Calculated properties

When Bi2AuCs [#10] is calculated with r2SCAN+rVV10, the closest Au–Bi contact distance is 2.81 Å and the closest Cs–Au contact distance is 3.48 Å.